First-principles data

According to PBE, LaBiO2Te [Cmcm] has a magnetic moment of 0.00 μB/atom.

At the r2SCAN level, Tl2ZnF4 [I4/mmm] shows a magnetic moment of 0.00 μB/atom.

According to r2SCAN, Li9Ta3N8 [P-3m1] has a magnetic moment of 0.00 μB/atom.

At the r2SCAN level, SrCaHgIn7 [P4mm] shows a magnetic moment of 0.00 μB/atom.

According to r2SCAN+rVV10, Cs2PbSn [C2/c] has a magnetic moment of 0.00 μB/atom.

According to r2SCAN, HgHfSe2 [R-3m] has a magnetic moment of 0.00 μB/atom.

According to r2SCAN, TiTa4 [I4/m] has a magnetic moment of 0.00 μB/atom.

At the r2SCAN level, BaNiCuP2 [I-4m2] shows a magnetic moment of 0.00 μB/atom.

According to r2SCAN, potassium tin tribromide [P2_13] has a magnetic moment of 0.00 μB/atom.

At the PBE level, Li2SrCa2 [P4_2/mnm] shows a magnetic moment of 0.00 μB/atom.

At the PBE level, CuZn2BS4 [I-42m] shows a magnetic moment of 0.00 μB/atom.

According to r2SCAN, ZrFeP [Pnma] has a magnetic moment of 0.33 μB/atom.

At the r2SCAN level, CrRhPt2 [P4/mmm] (remark: the magnetic order is undecided) shows a magnetic moment of 0.59 μB/atom.

According to r2SCAN+U, Na4Ti2Ta2O11 [R-3m] has a magnetic moment of 0.00 μB/atom.

At the r2SCAN level, CeZr3NbN5 [R3m] shows a magnetic moment of 0.00 μB/atom.

At the r2SCAN level, lithium lutetium silicate [I-4] shows a magnetic moment of 0.00 μB/atom.